First-principles data

formula & space group & method & remark & theoretical Eg sampled on the k-grid (possibly larger than the full-zone gap, set to 0 when less than 0.1 eV) [eV] \\
\hline
Na2MnF6 & P-3m1 & PBE+U & - & 3.03 \\
ordered K0.5Na1.5CrF6 & No. 115 & PBE+U & - & 1.80 \\
Pr2Co3Ge5 & Ibam & DFT-PBE & 4f levels left out & 0.00 \\
BaNiF4 & Cmc21 & PBE+U & - & 5.70 \\
CaMgFe4O8 & Pmn21 & PBE+U & - & 2.44 \\
Co4InPb4 & Fmmm & DFT-PBE & - & 0.00 \\
Ba3MnO4F & No. 15 & DFT-r2SCAN & - & 1.27 \\
VTeO3F & No. 11 & DFT-r2SCAN & - & 1.14 \\
La6Co12PdZn4 & Im-3m & DFT-PBE & - & 0.00 \\
MnSe2O5 & No. 15 & PBE+U & - & 2.76 \\
Co8InO13 & R-3 & DFT-r2SCAN & - & 0.00 \\
KFeZn3F9 & No. 188 & DFT-r2SCAN & - & 0.14 \\
Na3BiCr2O6 & No. 12 & PBE+U & - & 1.52 \\
MnGaNbO5 & No. 15 & DFT-r2SCAN & - & 2.15 \\
MnTe2O6 & No. 14 & DFT-r2SCAN & - & 2.00 \\
GdNi4B4 & No. 137 & PBE+U & - & 0.00 \\